Computed values

Crystal  Symmetry  Method  Result
Sc2YAlN4 (scandium yttrium aluminum nitride)  P4/mmm, #123  PET-OMat-S+D3(BJ) (machine-learned potential)  C44 143.2 GPa; Poisson's ratio (Voigt–Reuss–Hill average) 0.196; isotropic aggregate V_P 8.960 km/s; transverse acoustic velocity v_T in polycrystalline form 5.511 km/s; Debye temperature derived from elastic moduli 801.2 K
SnSi3  C2/m  HSE06@PBE  calculated VBM–CBM gap 0.83 eV